{"compound": "CoNiPd", "space_group": "I4mm, no. 107", "method": "DFT (r2SCAN)", "average interband contribution to Im(ε) in the 800–2500 nm range": 50}
{"compound": "CaCu2La", "space_group": "Amm2, no. 38", "method": "DFT (r2SCAN)", "remark": "metallic, and in good metals electrons carry most of the heat", "B/G ratio": 3.38, "vl [km/s]": 3.41, "S-wave velocity VS [km/s]": 1.57, "Debye velocity [km/s]": 1.77, "Debye temperature (ΘD) [K]": 182, "lower limit of lattice thermal conductivity [W/mK]": 0.43}